Calculated properties

Na2Cu2CrTe4 (C2/m), (010) surface, 4.0 Å film / DFT-r2SCAN / near-Fermi-level density of states (DOS, window half-width ≈ 0.2 eV) 0.314 states/eV per atom / near-EF spin polarization 85.57 % / highest spin moment of any atom 3.146 μ_B
SnInSr₂ (Fm-3m), neutral antisite indium on the tin sublattice, supercell size: 32 atoms, reference: pure elements / DFT-PBEsol / ΔEf 0.32 eV
CsCl-type AlRh / r2SCAN+SOC / near-Fermi-level density of states (DOS, window half-width ≈ 0.4 eV) 0.319 states/eV per atom
Sn₃Sr₄Si (Pmm2) / DFT-r2SCAN / calculated band gap 0.00 eV
Al₃Zn₄ (P6₃/m) / DFT-r2SCAN / ΔEf 0.08 eV per atom
AuAgTe (C2/m), (001) slab, thickness t = 22.2 Å / DFT-PBEsol / calculated band gap 0.00 eV
Sn₆Ru₄Ca (I-42m) / rVV10 / near-Fermi-level density of states (DOS, window half-width ≈ 0.4 eV) 0.706 states/eV per atom
AlCrF₆ (P-31c), aluminum-site mercury, 1 out of 6 / r2SCAN+rVV10 / substitution energy 10.67 eV